| compound | space group | system | functional | remark | result | experimental value |
|---|---|---|---|---|---|---|
| tetragonal PtFeHf2Sb2 | I-42d, No. 122 | - | LDA+U | - | theoretical band-gap energy 1.17 eV | - |
| Se | Pm-3m | (111) surface, 9.7 Å film | DFT-r2SCAN | doubtful: the gap is so narrow that the bands may be crossed or inverted | theoretical band-gap energy 0.05 eV | bulk Se (grey selenium): band gap = 1.8 eV (300 K) |
| trigonal CrMoC | P3m1, No. 156 | neutral Cr interstitial, pure-element reservoirs, 27-atom supercell | DFT-HSE06 | doubtful: it includes the strain energy of another functional's geometry | formation energy E_f 5.42 eV | - |
| trigonal Rh2CaO6 | P-31m, No. 162 | neutral Rh interstitial, cell size N_atoms = 27 | HSEsol | - | total spin moment m_s of the cell 9 μB; highest spin moment of any atom 0.895 μB | - |
| monoclinic AlIn5N3As3 | Cm, No. 8 | As-site Si (site 2 of 3), 1/9 substitution | DFT-r2SCAN | - | lattice parameter along the a axis 14.66 angstrom; unit-cell parameter b 3.814 angstrom; unit-cell parameter c 8.852 angstrom; average distance from the impurity site to the 4 nearest atoms 2.550 angstrom; ΔV/V (per-atom volumes) -0.272 % | - |
| rhombohedral Ge9C | R3m, No. 160 | - | PET-OMAD-S (machine-learned potential) | - | lowest q = 0 optical phonon frequency ν_opt (minus sign if imaginary) 43.98 1/cm | - |
| BeCdSe2 | I-42d | B substituting for Be, 1 in 8 | DFT-r2SCAN | - | energy of substitution 3.81 eV | - |
| tetragonal Mn2HoSi2 | I4/mmm, No. 139 | - | DFT-HSE06 | - | theoretical band-gap energy 0.00 eV | - |